DFT results

crystal & symmetry & method & remark & net spin moment [μ_B/atom] \\
\hline
H₂KO₃PS & Cm & r²SCAN & - & 0.00 \\
Ag₂GeHgSe₄ & P1 & r²SCAN+rVV10 & - & 0.00 \\
CaCuF₄ & I4/mcm & r²SCAN+U & - & 0.00 \\
SiP & P63/mmc & r²SCAN+rVV10 & - & 0.00 \\
Au₈Sr₃ & Immm & MS2 & - & 0.00 \\
As₂LaNi & P4/nmm & r²SCAN & - & 0.00 \\
Si₃Ti₂Zr₃ & P6₃/mcm & r²SCAN & the magnetic order is undecided & 0.00 \\
RbAuTe & P63/mmc & r²SCAN+rVV10 & - & 0.00 \\
Co₂FeY₂ & Immm & r²SCAN & - & 0.00 \\
Ge₂La₂Si & C2/m & r²SCAN & - & 0.00 \\
BZr₂ & R-3m & r²SCAN & the magnetic order is undecided & 0.00 \\
B1 strontium selenide & - & r²SCAN & - & 0.00 \\
Rh₂ScSi₂ & I4/mmm & r²SCAN & - & 0.00 \\
wurtzite ZnTe & P63mc & HSE06+D3 & - & 0.00 \\
MgSeO3 & Pnma & r²SCAN+rVV10 & - & 0.00 \\
CdO₃Zn₂ & Cc & HSE & - & 0.00 \\
NaP4N7 & C2/c & r²SCAN & - & 0.00 \\
Li3MoO4 & P-1 & r²SCAN & - & 0.00 \\
KAl2(PO4)2F·4H2O & Pba2 & r²SCAN+rVV10 & - & 0.00 \\
Au2O3 & Fdd2 & r²SCAN & - & 0.00 \\
Co₁₂Hf₂P₇ & P-6 & r²SCAN & - & 0.34 \\
Fe₆Ge₄Li & R-3m & r²SCAN & - & 0.00 \\
HfN₄Sc₃ & Cmmm & r²SCAN & - & 0.00 \\
BaHBr & P4/nmm & r²SCAN & - & 0.00 \\
AsCa₃P₂ & P-62m & r²SCAN & - & 0.00 \\
Bi₂Se₆Sn₃ & R-3m & optB86b-vdW & - & 0.00 \\
ordered AlAs₀.₅P₀.₅ & I-42d & r²SCAN+rVV10 & - & 0.00 \\
PdTi₄Zn & P4/mmm & r²SCAN & - & 0.00 \\
Sn₂Te₅ & R3m & rev-vdW-DF2 & - & 0.00 \\
chalcopyrite As₂BeSn & - & r²SCAN+rVV10 & - & 0.00 \\
Sc3Co8Sn & P3m1 & r²SCAN & - & 0.94 \\
barium nickel tantalate & P-3m1 & HSE & the magnetic order is undecided & 0.00 \\